r²SCAN run on amorphous InGaZnO_x (In/Ga/Zn molar ratio 4/2/3), Zn atom (bonded to 4 O; 2.35 Å from the defect) at interstitial H (charge -1; as a hydroxyl; nearest metals Zn at 2.3 Å, Zn at 2.5 Å, Zn at 2.7 Å, In at 2.7 Å and In at 2.8 Å) (remark: such values missed their lab check; a learned potential made the glass; it may ionize in a larger cell; metals trap two of the electrons, and in HSE06 such forms are almost never as stable as charge +1) finished: C_Q (e²qQ/h) of ⁶⁷Zn = 11.7 MHz, η_Q = 0.83
LAK on r²SCAN geometries run on amorphous InGaZnO_x (In/Ga/Zn molar ratio 1/1/4), Zn atom (bonded to 5 O; 3.07 Å from the defect) at an O vacancy (charge +2; the missing O was bonded to 1 In and 3 Zn; nearest metals Zn at 2.4 Å, Zn at 2.4 Å, Zn at 2.4 Å, In at 2.6 Å and Zn at 3.1 Å) (remark: such values missed their lab check; a learned potential made the glass; includes a lasting rearrangement of the glass) finished: C_Q (e²qQ/h) of ⁶⁷Zn = 23.8 MHz
LAK on r²SCAN geometries run on amorphous InGaZnO_x (In/Ga/Zn molar ratio 1/1/2), Zn atom (with a share of the trapped electrons; neighbours O at 1.96, 2.01 and 2.10 Å; nearest metal In at 2.75 Å; 1.94 Å from the defect) at an O vacancy holding one H (charge -1; as H on metal; the missing O was bonded to 2 In and 2 Zn; nearest metals In at 1.7 Å, Zn at 1.9 Å, Zn at 2.0 Å, Zn at 2.6 Å and Zn at 3.3 Å) (remark: such values missed their lab check; a learned potential made the glass; it may ionize in a larger cell; metals trap two of the electrons, and in HSE06 such forms are almost never as stable as charge +1; includes a lasting rearrangement of the glass) finished: C_Q (e²qQ/h) of ⁶⁷Zn = 14.1 MHz, η_Q = 0.69
HSE06 on r²SCAN geometries run on amorphous InGaZnO₄, Zn atom (bonded to 4 O; 3.24 Å from the defect) at interstitial H (charge -1; as H on metal; nearest metals Ga at 1.6 Å, In at 2.5 Å, In at 2.8 Å, In at 3.1 Å and Ga at 3.2 Å) (remark: such values missed their lab check; a learned potential made the glass; usually not the lowest form at this charge; the sign means little, as η is near 1) finished: C_Q (e²qQ/h) of ⁶⁷Zn = -20.0 MHz
HSE06 on r²SCAN geometries run on amorphous Ga-Zn-O with Ga:Zn = 1:2, Zn atom (neighbours O at 1.91, 1.99, 1.99 and 2.03 Å; nearest metal Zn at 2.78 Å; 2.46 Å from the defect) at interstitial H (charge +1; as a hydroxyl; nearest metals Zn at 2.5 Å, Zn at 2.5 Å, Zn at 2.5 Å, Zn at 2.9 Å and Ga at 2.9 Å) (remark: such values missed their lab check; a learned potential made the glass) finished: C_Q (e²qQ/h) of ⁶⁷Zn = -20.5 MHz, η_Q = 0.47
r²SCAN run on amorphous InGaZnO_x (In/Ga/Zn molar ratio 2/1/1), Zn atom (bonded to 3 O; to 4 O without the defect; 2.35 Å from the defect) at an O vacancy holding one H (charge -1; as H on metal; the missing O was bonded to 2 In and 2 Zn; nearest metals Zn at 1.5 Å, In at 2.1 Å, In at 2.2 Å, Zn at 2.4 Å and In at 3.4 Å) (remark: such values missed their lab check; a learned potential made the glass; it may ionize in a larger cell; metals trap two of the electrons, and in HSE06 such forms are almost never as stable as charge +1) finished: C_Q (e²qQ/h) of ⁶⁷Zn = 54.3 MHz, η_Q = 0.23
r²SCAN with semicore states run on amorphous In-Ga-Zn oxide (In:Ga:Zn = 3:1:2), Zn atom (bonded to 4 O at 1.98 to 2.01 Å), defect-free, quenched sample 2 (remark: such values missed their lab check; a learned potential made the glass) finished: C_Q (e²qQ/h) of ⁶⁷Zn = -16.9 MHz
HSE06 on r²SCAN geometries run on amorphous In-Zn oxide (In:Zn = 1:5), Zn atom (bonded to 4 O; 3.07 Å from the defect) at an O vacancy holding one H (charge +1; as H on metal; the missing O was bonded to 1 In and 3 Zn; nearest metals Zn at 1.9 Å, Zn at 2.0 Å, In at 2.4 Å, Zn at 2.8 Å and Zn at 3.1 Å) (remark: such values missed their lab check; a learned potential made the glass) finished: C_Q (e²qQ/h) of ⁶⁷Zn = 19.6 MHz
HSE06 on r²SCAN geometries run on amorphous In-Zn oxide (In:Zn = 1:3), Zn atom (with a share of the trapped electrons; neighbours O at 1.96, 2.02 and 2.13 Å; nearest metal Zn at 2.54 Å; 1.44 Å from the defect) at an O vacancy (charge 0; the missing O was bonded to 1 In and 3 Zn; nearest metals Zn at 1.4 Å, Zn at 1.8 Å, In at 2.0 Å, Zn at 2.5 Å and Zn at 3.1 Å) (remark: such values missed their lab check; a learned potential made the glass; the structure isn't a minimum in HSE06) finished: C_Q (e²qQ/h) of ⁶⁷Zn = 14.8 MHz, η_Q = 0.87
HSE06 on r²SCAN geometries run on amorphous InGaZnO_x (In/Ga/Zn molar ratio 3/1/1), Zn atom (bonded to 4 O; 1.84 Å from the defect) at an O vacancy (charge 0; the missing O was bonded to 2 In and 1 Zn; nearest metals In at 1.7 Å, Zn at 1.8 Å, In at 1.9 Å, In at 3.3 Å and Zn at 3.3 Å) (remark: such values missed their lab check; a learned potential made the glass; it may ionize in a larger cell; includes a lasting rearrangement of the glass) finished: C_Q (e²qQ/h) of ⁶⁷Zn = 24.1 MHz
HSE06 on r²SCAN geometries run on amorphous Ga-Zn-O with Ga:Zn = 1:5, Zn atom (bonded to 5 O; 3.78 Å from the defect) at an O vacancy (charge 0; the missing O was bonded to 4 Zn; nearest metals Zn at 1.4 Å, Zn at 1.9 Å, Zn at 1.9 Å, Ga at 3.3 Å and Zn at 3.5 Å) (remark: such values missed their lab check; a learned potential made the glass) finished: C_Q (e²qQ/h) of ⁶⁷Zn = -17.6 MHz
HSE06 on r²SCAN geometries run on amorphous In-Zn-O with In:Zn = 1:2, Zn atom (bonded to 4 O; 3.64 Å from the defect) at interstitial H (charge +1; as a hydroxyl; nearest metals Zn at 2.4 Å, Zn at 2.6 Å, Zn at 2.6 Å, Zn at 2.6 Å and Zn at 2.7 Å) (remark: such values missed their lab check; a learned potential made the glass; the structure isn't a minimum in HSE06) finished: C_Q (e²qQ/h) of ⁶⁷Zn = -9.6 MHz
LAK on r²SCAN geometries run on amorphous InGaZnO_x (In/Ga/Zn molar ratio 5/1/6), Zn atom (bonded to 5 O; 3.81 Å from the defect) at an O vacancy (charge +2; the missing O was bonded to 4 In; nearest metals In at 1.7 Å, In at 2.1 Å, In at 2.3 Å, In at 2.5 Å and Zn at 3.2 Å) (remark: such values missed their lab check; a learned potential made the glass; includes a lasting rearrangement of the glass) finished: C_Q (e²qQ/h) of ⁶⁷Zn = -11.8 MHz
HSE06 on r²SCAN geometries run on amorphous InGaZnO_x (In/Ga/Zn molar ratio 1/3/6), Zn atom (bonded to 4 O; 3.69 Å from the defect) at an O vacancy holding one H (charge -1; as H on metal; the missing O was bonded to 1 In, 2 Ga and 1 Zn; nearest metals Ga at 1.7 Å, Ga at 1.7 Å, Zn at 1.9 Å, In at 2.6 Å and Ga at 3.2 Å) (remark: such values missed their lab check; a learned potential made the glass; metals trap two of the electrons, and in HSE06 such forms are almost never as stable as charge +1) finished: C_Q (e²qQ/h) of ⁶⁷Zn = 20.8 MHz
LAK on r²SCAN geometries run on amorphous In-Zn oxide (In:Zn = 1:1), Zn atom (bonded to 4 O; 3.87 Å from the defect) at an O vacancy holding one H (charge -1; as H on metal; the missing O was bonded to 4 In; nearest metals In at 1.9 Å, In at 2.1 Å, In at 2.3 Å, In at 2.6 Å and Zn at 3.1 Å) (remark: such values missed their lab check; a learned potential made the glass; it may ionize in a larger cell; metals trap two of the electrons, and in HSE06 such forms are almost never as stable as charge +1) finished: C_Q (e²qQ/h) of ⁶⁷Zn = 26.7 MHz
r²SCAN run on amorphous InGaZnO_x (In/Ga/Zn molar ratio 1/3/2), Zn atom (bonded to 4 O; to 5 O without the defect; 2.35 Å from the defect) at an O vacancy holding one H (charge +1; as H on metal; the missing O was bonded to 3 Ga and 1 Zn; nearest metals Ga at 1.8 Å, Ga at 2.2 Å, Ga at 2.3 Å, Zn at 2.3 Å and Ga at 2.9 Å) (remark: such values missed their lab check; a learned potential made the glass) finished: C_Q (e²qQ/h) of ⁶⁷Zn = 20.3 MHz, η_Q = 0.71